Computed values

- half-Heusler ZrPtSn, 119Sn Mössbauer spectrum: DFT-r2SCAN isomer shift against CaSnO3 or SnO2 (Sn) 1.49 mm/s, quadrupole splitting (Sn) 0.00 mm/s
- monoclinic Na2PaSnSe4 in No. 10, 119Sn Mössbauer spectrum: r2SCAN+rVV10 isomer shift against CaSnO3 or SnO2 (Sn) 3.89 mm/s, quadrupole splitting (Sn) -0.15 mm/s, field gradient Vzz (Sn) 1.73 ×10²¹ V/m², field gradient's asymmetry (Sn) 0.28
- Pd8Sn2S in Immm, 119Sn Mössbauer spectrum: DFT-r2SCAN isomer shift against CaSnO3 or SnO2 (Sn) 1.46 mm/s, quadrupole splitting (Sn) 0.63 mm/s, field gradient Vzz (Sn) -7.59 ×10²¹ V/m², field gradient's asymmetry (Sn) 0.19
- hexagonal YIrSn in No. 189, 119Sn Mössbauer spectrum: DFT-r2SCAN isomer shift against CaSnO3 or SnO2 (Sn) 1.62 mm/s, quadrupole splitting (Sn) 0.30 mm/s, field gradient Vzz (Sn) -3.40 ×10²¹ V/m², field gradient's asymmetry (Sn) 0.70